Calculated properties

| Formula | Space group | Case | Functional | Remark | Result |
|---|---|---|---|---|---|
| MgCdS2 | R-3m | In_Cd, 1 in 7 | SevenNet-0 (machine-learned potential) | - | substitution energy 0.30 eV |
| MgHgTe2 | P-4m2 | - | r2SCAN+D3(BJ) | doubtful: it includes the strain energy of another functional's geometry | energy of mixing from MgTe and HgTe in the F-43m structure 13.69 meV/atom |
| ScSbSeTe2 | - | neutral Te_Se in a sheet, 35-atom cell, from the pure elements | r2SCAN+rVV10 | doubtful: it includes the strain energy of another functional's geometry | defect formation energy 0.19 eV |
| Ti2SiGe(010) surface | C2/m | 3.7 Å film | r²SCAN | - | work function 3.86 eV |
| ZrTa2C3(10-10) surface | P-3m1 | 11.0 Å film | r²SCAN | - | surface energy 3.74 J/m2 |
| beta-RuP4 | P-1 | Si substituting for P (site 5 of 6), 8.33% Si | DFT-LDA | - | lattice constant a 4.651 Å; lattice constant b 7.195 Å; lattice constant c 7.445 Å; mean distance from the doped site to its 4 nearest neighbours 2.323 Å; change in volume per atom 0.653 % |
| PdNi(100) surface | Pmmn | 5.4 Å film | vdW-DF-cx | - | density of states within about 0.2 eV of the Fermi level 1.972 states/eV per atom; spin polarisation near the Fermi level -82.67 %; largest spin moment on one atom 0.941 μB |
| ZrNbN2(11-20) surface | P-6m2 | 7.7 Å film | GGA-PBE | - | work function 3.81 eV |